Hf2Zr2VN5 (C2/m), (100) facet, 13.7 Å thick film
functional: PBEsol+DMFT
largest lasting magnetic moment of any d shell in the paramagnetic regime: 1.943 μ_B
highest instantaneous on-site magnetic moment of the d electrons: 2.420 μ_B

Co5Ge3 (P63/mcm)
functional: PBEsol+DMFT
largest lasting magnetic moment of any d shell in the paramagnetic regime: 0.418 μ_B
highest instantaneous on-site magnetic moment of the d electrons: 1.437 μ_B
mass enhancement m*/m: 1.774